Computed values

rev-vdW-DF2 with spin-orbit coupling gives monolayer MoSe2 on a polar monolayer of CuBiP2Se6 (2×2 on 1×1 cells, the polar layer strained to fit, as the polar layer's dipole switches from away from MoSe2 to toward it) (remark: not checked against measurements) a change in the site-averaged electrostatic potential difference (MoSe2 minus polar layer) of 0.330 V.